Simulation summary

crystal	symmetry	system	method	remark	result
FeNiAs	P-62m	spins parallel	optB86b-vdW	-	net moment 0.46 μB per atom
SrAg3	Pnma	-	SOGGA	-	energy of formation -0.15 eV per atom
In4AlSb2As3	R3m	-	MACE-MPA-0 (machine-learned potential)	-	volume 31.0 Å³ per atom
URuSb2	P4/nmm	-	r2SCAN meta-GGA	-	density of states within about 0.2 eV of the Fermi level 0.659 states/eV per atom; spin polarisation near the Fermi level 34.81 %; largest spin moment on one atom 2.301 μB
Ti3HfC3	Cmcm	-	SOGGA	-	energy of formation -0.82 eV per atom
Ga5N3P2	R3m	-	SevenNet-l3i5 (machine-learned potential)	-	bulk modulus 100 GPa
SrCa3Ge4O12	Pm	-	r2SCAN meta-GGA	-	mean electron mass 0.48 electron masses
V11Co	Immm	-2.4% uniaxial strain along [001]	PBEsol+DMFT	-	largest lasting moment of a d shell in the paramagnet 0.252 μB; largest instantaneous moment of a d shell 1.901 μB; mass enhancement of the quasiparticles 1.295
Co3Ni	I4/mmm	+2% uniaxial strain along [110], other dimensions held	r2SCAN meta-GGA	-	density of states within about 0.2 eV of the Fermi level 0.800 states/eV per atom; spin polarisation near the Fermi level -66.67 %; largest spin moment on one atom 1.948 μB; uniaxial stress, positive in tension 7.259 GPa
SrLaAg2Si2	Pmma	-	TM	doubtful: it includes the strain energy of another functional's geometry	energy of formation -0.43 eV per atom
C18H12N6NiS4	P-1	-	HSE06+D3(BJ)	-	computed band gap 2.08 eV
Si2H4O2SSe	Pc	at 2 GPa	optB88-vdW	-	hole mass (harmonic mean over directions) 2.617 m_e
TaMoW2Co8	P3m1	-	GGA-PBEsol	-	volume 11.7 Å³ per atom
Y2SiCrO8	I-4	at 6 GPa	r2SCAN meta-GGA	-	onset of strong absorption (10 per μm) 2.091 eV; reflectance at 589 nm 21.47 %; refractive index at 589 nm 2.624; extinction coefficient at 589 nm 0.483; refractive index at 193 nm 2.129; extinction coefficient at 193 nm 0.473
Nb4Co3Ni	Amm2	-	r2SCAN meta-GGA	-	volume 14.1 Å³ per atom
BaCdTiSe4	P21/m	+2% biaxial strain in the (100) plane	r2SCAN meta-GGA	-	longest distance from Ti to its first shell of neighbours 2.394 Å; strain normal to the (100) plane -1.432 %